DFT results

1. Cs₂YScSe₄ in P-3m1, No. 164, +1.2% biaxial strain in the (11-20) plane: HSE06 hybrid DFT theoretical smallest direct gap 3.132 eV, strain energy per atom 2.084 meV/atom, avg. in-plane stress (+ = tension) 0.933 GPa
2. PbHgSe₂ in P3m1, No. 156: r2SCAN-L theoretical smallest direct gap 0.816 eV
3. Sc₂GaF₉ in P-3m1, No. 164, -3.6% uniaxial strain along [0001]: BEEF-vdW theoretical smallest direct gap 6.472 eV
4. C7H8Se in P21: HSE12 theoretical smallest direct gap 4.578 eV
5. C₁₂H₁₂N₂Te₂ in P-1, No. 2, at 6 GPa: HSE06+D3 theoretical smallest direct gap 1.865 eV, hole conductivity effective mass (directional harmonic mean) 0.800 m₀
6. C₂₀H₁₂As₄S₄ in C2/c, No. 15: DFT-LDA theoretical smallest direct gap 1.086 eV
7. Mg₂Pd₂TeSeO₁₂ in C2, No. 5: DFT (PBEsol) theoretical smallest direct gap 1.762 eV
8. Na₂H₄InO₄F in P4/nmm, No. 129: SCAN theoretical smallest direct gap 3.791 eV